bare Cu(111) versus amorphous HfO2 with 6.7 OH per nm², initial uptake of (cyclopentadienyl)tris(dimethylamido)hafnium after the inhibitor (dimethylamino)trimethylsilane (100 Pa; a layer with a one-molecule gap in each cell wherever it stays), precursor at 10 Pa | transition-state theory on rev-vdW-DF2//r²SCAN+rVV10 (no better than guessing on published processes) (remark: this method missed its lab check on sticking probabilities; first steps on ideal surfaces, not a film's selectivity; one patch of a glass that a learned potential made; this approach missed its lab check on selectivity; uptake on Cu(111) may be too high; uptake on HfO2 is rough) | log10(R_Cu(111)/R_HfO2) for uptake at 150 °C: 9.2 | log10(R_Cu(111)/R_HfO2) for uptake at 250 °C: 8.3